DFT results

near-interface La_Hf in an a-HfO₂/a-InGaZn₄O₇ stack, 5-coordinated site (all O) in amorphous HfO₂, 0.8 Å away from interface 1 by DFT (r2SCAN) (remark: one site in one model; a metastable level in HSE06; the same calculation in HSE06 missed its lab check) -> transition level above valence band of amorphous InGaZn4O7 (0/-1) 0.44 eV
cubic NiAl (nickel monoaluminide) (Pm3̄m, No. 221), La diffusion via vacancies, occupying the Ni lattice site, associated with a missing Ni atom by DFT (r2SCAN) -> magnetic moment of La (at the transition state) 0 μB, relaxation volume (at the transition state) 27.2 Å³, shortest La-Ni distance (at the transition state) 2.55 Å, shortest La-Al distance (at the transition state) 2.78 Å